DFT results

*CHCHCHCHCHO + *O → *CHCHCCHCHO + *OH on Ru(0001) was studied in optB88-vdW//rev-vdW-DF2 (remark: the same calculation in rev-vdW-DF2 missed its lab check), where its activation barrier from the separately adsorbed reactants equals 1.51 eV.

*CH<sub>2</sub>CH + *O → *C<sub>2</sub>H<sub>2</sub> + *OH on Mo(110) was studied in optB88-vdW//rev-vdW-DF2 (remark: the same calculation in rev-vdW-DF2 missed its lab check; a lower path, on which other bonds change too, may exist), where its activation barrier from the separately adsorbed reactants equals 1.39 eV.